crystal	space group	system	method	remark	electron affinity [eV]
KNa<sub>2</sub>P	Fm-3m	(110) surface, film thickness 5.1 Å	GGA-PBEsol	-	2.1
K<sub>4</sub>OBr<sub>2</sub>	I4/mmm	(100) surface, film thickness 5.1 Å	PBEsol+D3	-	0.6
In<sub>2</sub>Te<sub>5</sub>(II)	C2/c	free-standing 2D crystal, 1-layer-thick film	r2SCAN+D3(BJ)	-	3.8
CaMgSbI	R-3m	free-standing 2D crystal, N = 2 layers	rMS-RPBEl	-	3.5
InBiTe2	R-3m	(11-20) surface, 9.0 Å film	v2-sregTM	-	3.9
RbIn<sub>4</sub>I<sub>5</sub>	-	slab model of the (100) surface, ~11 Å thick ({310} of the parent cubic lattice)	mTASK	doubtful: the run may have ended in a false, metastable or unconverged electronic or spin state	1.2
WTiO<sub>4</sub>	Pmc2<sub>1</sub>	(110) surface, film thickness 7.2 Å	BLYP	-	4.3
CrAsTe	Pca2<sub>1</sub>	(100) surface, film thickness 12.6 Å	r2SCAN meta-GGA	-	4.8